DFT results

a-HfO2 (6.7 OH/nm²), reaction O-H* + ZrCp(NMe2)3 → O-Zr(C5H5)(NMe2)2* + HNMe2 (ZrCp(NMe2)3 = (cyclopentadienyl)tris(dimethylamido)zirconium) at a full inhibitor layer of aniline (bound by aniline + OH* → C6H6N* + H2O; 4.2 per nm²), 1.19 nm² surface unit cell, gas-phase pressure of 10 Pa by transition-state theory on HSE06-D3(BJ)//r2SCAN+rVV10 (remark: not checked against measurements; a surface atom is drawn up, over an unknown barrier; from a constrained structure, not a true saddle; one patch of a glass that a learned potential made; with estimated vibrations) → Arrhenius parameter Ea for the rate constant from the adsorbed state at 250 °C 2.33 eV, base-10 logarithm of the unimolecular rate constant from the adsorbed state in s⁻¹ at 250 °C -12.7, log10 kr (reverse reaction, kr in s⁻¹) at 250 °C 10.7, log10 of the reactive uptake coefficient at 250 °C -25.1
bare Cu(111), reaction Ir(MeCp)(chd) → C12H14Ir* + H* (by C-H scission; Ir(MeCp)(chd) = (1,3-cyclohexadiene)(methylcyclopentadienyl)iridium) at a full inhibitor layer of aniline (bound by aniline → C6H6N* + ½ H2; 5.4 per nm²), less one molecule per cell,, 1.48 nm² cell, gas at 10 Pa by transition-state theory on r2SCAN+rVV10 (remark: not checked against measurements; with estimated vibrations) → Arrhenius parameter Ea for the rate constant from the adsorbed state at 250 °C 2.53 eV, log10 of the forward prefactor in s⁻¹ at 250 °C, with the adsorbed state as the initial state 13.5, base-10 logarithm of the unimolecular rate constant from the adsorbed state in s⁻¹ at 250 °C -10.9, log10 kr (reverse reaction, kr in s⁻¹) at 250 °C 9.0, log10 of the reactive uptake coefficient at 250 °C -24.2
clean tungsten (110) surface, reaction [C4H9S]* + LaCp3 → C5H5* + [C4H9S]La(C5H5)2 (LaCp3 = tris(cyclopentadienyl)lanthanum) at a full inhibitor layer of butanethiol (bound by BuSH → C4H9S* + ½ H2; 6.1 per nm²), 1.48 nm² surface unit cell, gas-phase pressure of 10 Pa by transition-state theory on r2SCAN+rVV10 (remark: not checked against measurements; an inhibitor lifts off the surface, over an unknown barrier; from a constrained structure, not a true saddle; with estimated vibrations) → log10 of the forward prefactor in s⁻¹ at 250 °C, with the adsorbed state as the initial state 11.0, base-10 logarithm of the unimolecular rate constant from the adsorbed state in s⁻¹ at 250 °C -60.6
bare (100) face of TiN, reaction C2H5* + H2 → C2H6 + H* at a full inhibitor layer of iodoethane (bound by EtI → C2H5* + I*; 1.7 per nm²), 1.78 nm² surface unit cell, gas-phase pressure of 10 Pa by transition-state theory on optB88-vdW//r2SCAN+rVV10 (remark: r2SCAN+rVV10 missed its lab check on layers' densities and losses; the loss may only thin the layer) → log10(r_net / s⁻¹) per site at 150 °C, competing reactions neglected -4.2, log10(r_net / s⁻¹) per site at 250 °C, competing reactions neglected -3.0, log10(r_net / s⁻¹) per site at 350 °C, competing reactions neglected -2.2, log10(r_net / s⁻¹) per site at 450 °C, competing reactions neglected -1.6
bare cubic TaN(100), distorted, reaction Ru(chd)(CO)3 → RuC9H8O3* (in which its C bonds to the surface's N; Ru(chd)(CO)3 = tricarbonyl(1,3-cyclohexadiene)ruthenium), 1.54 nm² cell, gas at 10 Pa by transition-state theory on r2SCAN+rVV10 (remark: this method missed its lab check on sticking probabilities; a structure isn't fully relaxed; the ideal slab's distortion is peculiar to this cell; with estimated vibrations) → log10 of the forward prefactor in s⁻¹ at 250 °C, with the adsorbed state as the initial state 13.4, base-10 logarithm of the unimolecular rate constant from the adsorbed state in s⁻¹ at 250 °C 1.7
H/Ru(0001) (θ = 1 ML, fcc hollows), reaction Hf(NMe2)4 → C8H23HfN4* + H* (by C-H scission; Hf(NMe2)4 = tetrakis(dimethylamido)hafnium), supercell area of 1.01 nm² by RPBE//r2SCAN+rVV10 (remark: not checked against measurements) → E(adsorbed products) − E(separated reactants) 2.00 eV
a-SiO2 (4.1 OH/nm²), reaction O-[C10H23Si]* + HfCl4 → O-HfCl3* + [C10H23Si]Cl at a full inhibitor layer of (dimethylamino)dimethyl(octyl)silane (bound by SiMe2(nOct)(NMe2) + H* → SiC10H23* + C2H7N; 2.8 per nm²), supercell area of 1.45 nm² by rev-vdW-DF2//r2SCAN+rVV10 (remark: not checked against measurements; an unconfirmed saddle; one patch of a glass that a learned potential made; the slab has a lower form) → ETS relative to the separated reactants 1.85 eV, transition-state energy relative to the adsorbed state 2.41 eV
bare Mo(110), reaction [C8H17O3P]H* + MoO2Cl2 → [C8H17O3P]MoOCl2(OH)* at a full inhibitor layer of octylphosphonic acid (bound by OctPO3H2 → PC8H18O3* + ½ H2; 5.9 per nm²), less one molecule per cell,, 1.54 nm² cell by optB88-vdW//r2SCAN+rVV10 (remark: not checked against measurements; other bonds change too; the reference layer relaxed to a lower form) → E(adsorbed products) − E(separated reactants) -0.45 eV
a-TiO2 (4.1 OH/nm²), reaction Ru(cymene)(chd) → Ru(cymene)* + chd (Ru(cymene)(chd) = (1,3-cyclohexadiene)(p-cymene)ruthenium), 1.46 nm² surface unit cell, gas-phase pressure of 10 Pa by transition-state theory on HSE06-D3(BJ)//r2SCAN+rVV10 (remark: r2SCAN+rVV10 missed its lab check on sticking probabilities; a higher saddle may lie on the way; a lower path may exist; a spin crossing wasn't calculated; one patch of a glass that a learned potential made; the saddle covers only part of the step) → Arrhenius parameter Ea for the rate constant from the adsorbed state at 250 °C 1.51 eV, base-10 logarithm of the unimolecular rate constant from the adsorbed state in s⁻¹ at 250 °C -0.7, log10 kr (reverse reaction, kr in s⁻¹) at 250 °C 8.4, log10 of the reactive uptake coefficient at 250 °C -6.3
bare CoSi2(111) slab with a Si-Co-Si top trilayer, MoO2Cl2 adsorbed on a full inhibitor layer of aniline (bound by aniline → C6H6N* + H*; 3.6 per nm²), less one molecule per cell,, 1.10 nm² surface unit cell, gas-phase pressure of 10 Pa by transition-state theory on optB88-vdW//r2SCAN+rVV10 (remark: not checked against measurements; with estimated vibrations) → log10 θeq of the intact molecule at 400 °C, neglecting reactions 0.0
bare C54-TiSi2(001), MoCl5 adsorbed on a full inhibitor layer of 3-hexyne (bound by hexyne → C6H9* + H*; 2.6 per nm²), less one molecule per cell,, 1.57 nm² cell, gas at 10 Pa by transition-state theory on rev-vdW-DF2//r2SCAN+rVV10 (remark: not checked against measurements; the slab has a lower form; with estimated vibrations) → log10 θeq of the intact molecule at 400 °C, neglecting reactions 0.0
bare NiSi(010), in the setting Pnma, whose b is the shortest axis, reaction C4H9S* → C4H9* + S* at a full inhibitor layer of butanethiol (bound by BuSH → C4H9S* + H*; 4.4 per nm²), 1.13 nm² cell by transition-state theory on optB88-vdW//r2SCAN+rVV10 (remark: r2SCAN+rVV10 missed its lab check on layers' densities and losses; a lower path may exist; the products may lie far above their lowest places; the slab has a lower form; with estimated vibrations) → log10 kr (reverse reaction, kr in s⁻¹) at 250 °C 9.0
hydroxylated m-ZrO2(-111) with 4.5 × 10¹⁴ bridging OH/cm², reaction [C4H10O3P]H* + Ru(EtCp)2 → [C4H10O3P]Ru(EtCp)* + EtCpH (Ru(EtCp)2 = bis(ethylcyclopentadienyl)ruthenium) at a full inhibitor layer of butylphosphonic acid (bound by BuPO3H2 + OH* → PC4H10O3* + H2O; 4.5 per nm²), 1.33 nm² surface unit cell, gas-phase pressure of 10 Pa by transition-state theory on r2SCAN+rVV10 (remark: not checked against measurements; the reference layer relaxed to a lower form; with estimated vibrations) → log10 of the first-order rate constant for desorption of the gaseous product in s⁻¹ at 250 °C 9.6
OH-terminated 4H-SiC(0001) (one OH per surface Si atom), reaction O-H* + Hf(OtBu)4 → O-Hf(OtBu)3* + tBuOH (Hf(OtBu)4 = tetrakis(tert-butoxo)hafnium), 1.80 nm² surface unit cell, gas-phase pressure of 10 Pa by transition-state theory on r2SCAN+rVV10 (remark: this method missed its lab check on sticking probabilities; on the hexagonally stacked one of this polytype's two terraces) → log10(r_net / s⁻¹) per site at 150 °C, competing reactions neglected -2.6, log10(r_net / s⁻¹) per site at 250 °C, competing reactions neglected -3.5, log10(r_net / s⁻¹) per site at 350 °C, competing reactions neglected -4.1, log10(r_net / s⁻¹) per site at 450 °C, competing reactions neglected -4.5
Si(100)-(2×1), with one NH2 and one H on each dimer, and every NH2 on the same side of the row, HfCl4 adsorbed on a full inhibitor layer of butanethiol (bound by BuSH + NH2* → C4H9S* + NH3; 3.4 per nm²), 1.18 nm² cell by optB88-vdW//r2SCAN+rVV10 (remark: not checked against measurements) → molecular E_ads, negative for exothermic adsorption -0.99 eV
amorphous WO3 with 4.1 OH per nm² (a model of tungsten's native oxide), MoO2Cl2 adsorbed on a full inhibitor layer of 3-hexyne (bound by hexyne + H* → C6H11*; 2.7 per nm²), less one molecule per cell,, 1.46 nm² cell by transition-state theory on r2SCAN+rVV10 (remark: not checked against measurements; one patch of a glass that a learned potential made; with estimated vibrations) → molecular desorption activation energy from the local Arrhenius slope at 400 °C 0.50 eV, log10 of the pre-exponential factor for molecular desorption in s⁻¹ at 400 °C 16.4, log10(k_des/s⁻¹) for molecular desorption at 250 °C 11.6, log10(k_des/s⁻¹) for molecular desorption at 400 °C 12.7
a-Al2O3 (7.2 OH/nm²), reaction O-H* + MoO2(acac)2 → O-MoO2(acac)* + Hacac (MoO2(acac)2 = bis(acetylacetonato)dioxomolybdenum) at a full inhibitor layer of (dimethylamino)trimethylsilane (bound by SiMe3(NMe2) + H* → SiC3H9* + C2H7N; 2.7 per nm²), supercell area of 1.11 nm² by r2SCAN+rVV10 (remark: not checked against measurements; from a constrained structure, not a true saddle; one patch of a glass that a learned potential made; the slab has a lower form; the true top may be higher) → ETS relative to the separated reactants 0.35 eV, transition-state energy relative to the adsorbed state 1.25 eV
Si0.5Ge0.5(100)-(2×1), with one H on each dimer atom, reaction Ge-H* + Si3H8 → Ge-SiH(SiH3)2* + H2, 1.22 nm² cell, gas at 10 Pa by transition-state theory on rev-vdW-DF2//r2SCAN+rVV10 (remark: not checked against measurements; one random arrangement of the alloy) → log10 of the first-order rate constant for desorption of the gaseous product in s⁻¹ at 250 °C 12.4
a-Si3N4 with 4.3 NH2/nm² and 4.3 NH/nm², reaction [C9H21NO3Si]H* + HfCl4 → [C9H21NO3Si]HfCl3* + HCl at a full inhibitor layer of (3-aminopropyl)triethoxysilane (bound by APTES → SiC9H22NO3* + H*; 1.7 per nm²), less one molecule per cell,, supercell area of 1.16 nm² by optB88-vdW//r2SCAN+rVV10 (remark: not checked against measurements; its edge-sharing tetrahedra may be unusually reactive; one patch of a glass that a learned potential made; the slab has a lower form) → reaction energy from the separated reactants to the separated products -0.24 eV
Co native oxide surface model: wurtzite CoO(0001), 5.7 OH/nm², all bridging, reaction O-[C6H11]* + Ru(EtCp)2 → O-Ru(EtCp)* + [C6H11]EtCp* (Ru(EtCp)2 = bis(ethylcyclopentadienyl)ruthenium) at a full inhibitor layer of 3-hexyne (bound by hexyne + H* → C6H11*; 2.8 per nm²), less one molecule per cell,, supercell area of 1.40 nm² by optB88-vdW//r2SCAN+rVV10 (remark: not checked against measurements; this method nearly closes the oxide's gap) → E(adsorbed products) − E(separated reactants) 0.66 eV
a-InGaZnO4 (6.9 OH/nm²), reaction MoF6 → MoF5* + F* (with one of the surface's O pulled off it and onto the Mo), 1.16 nm² surface unit cell, gas-phase pressure of 10 Pa by transition-state theory on HSE06-D3(BJ)//r2SCAN+rVV10 (remark: r2SCAN+rVV10 missed its lab check on sticking probabilities; a lower, reacted state exists; an approximate top, which may be no true saddle; one patch of a glass that a learned potential made; other bonds change too; the saddle covers only part of the step; the saddle may be that of another motion; the slab has a lower form; with estimated vibrations) → log10 kr (reverse reaction, kr in s⁻¹) at 250 °C 10.4
native oxide of molybdenum, modeled as amorphous MoO3 with 4.1 OH per nm², reaction Ru(EtCp)2 → C14H17Ru* + H* (by C-H scission; Ru(EtCp)2 = bis(ethylcyclopentadienyl)ruthenium) at a full inhibitor layer of pyridine (bound by pyridine → C5H4N* + H*; 2.0 per nm²), less one molecule per cell,, 1.46 nm² surface unit cell, gas-phase pressure of 10 Pa by transition-state theory on HSE06-D3(BJ)//r2SCAN+rVV10 (remark: not checked against measurements; an unconfirmed saddle; its electronic state is in doubt; one patch of a glass that a learned potential made; with estimated vibrations) → base-10 logarithm of the unimolecular rate constant from the adsorbed state in s⁻¹ at 250 °C -8.5